First-principles data

strontiofluorite (strontium difluoride), (111) slab, 10.0 Å thick by PBEsol → theoretical band gap 6.47 eV